Simulation summary

Al$_5$InAsSb$_5$ (P3m1), 1.5 GPa by HSE06 hybrid DFT (remark: without LO-TO splitting) => ω$_{max}$(Γ) 373 cm-1
WVNb (P$\bar{3}$m1), [0001], [1$\bar{1}$00] shear strain component = +5.4% by HSE06 hybrid DFT (remark: without LO-TO splitting) => ω$_{max}$(Γ) 282 cm-1
Cd$_3$MgSSe$_3$ (R3m) by r2SCAN meta-GGA (remark: without LO-TO splitting) => ω$_{max}$(Γ) 307 cm-1
Mo2PtCu (Pmm2) by DFT (PBEsol) (remark: without LO-TO splitting) => ω$_{max}$(Γ) 238 cm-1